F-decorated As vacancy near the Al2O3 interface on the Ga-terminated GaAs(001) surface, 1.7 Å into GaAs from interface 1 (cation-terminated top (001) face of GaAs, in contact with Al2O3) / TASK (remark: one site in one model; includes a wider rearrangement of the stack; its depth differs with its charge; the same calculation in HSE06 missed its lab check) / +2/0 trap level above the GaAs valence band edge 0.09 eV / 0/-2 trap level above the GaAs valence band edge 0.93 eV
arsenic vacancy near the interface between HfO2 and Ga-terminated GaAs(001), 4.7 Å into the GaAs from interface 1, the upper cation-terminated (001) face of GaAs against HfO2, site bonded to 4 Ga / HISS (remark: one site in one model; a metastable level in HSE06; the same calculation in HSE06 missed its lab check) / +3/+2 trap level above the GaAs valence band edge 0.15 eV / +1/0 trap level above the GaAs valence band edge 0.96 eV